According to HSE06, C_O-N_O in monoclinic gallium oxide (charge 0, spin 1/2, on the O site with 3 Ga at a mean 1.87 Å and the O site with 3 Ga at a mean 1.87 Å, about Cs symmetry, nucleus: O with 3 Ga at 1.84 to 1.96 Å, 3.11 Å from the atom with the most spin, mean of 2 alike) (remark: this charge is never the stable one) has a p contribution to the site's PAW-sphere spin magnetisation of 0.025 electrons.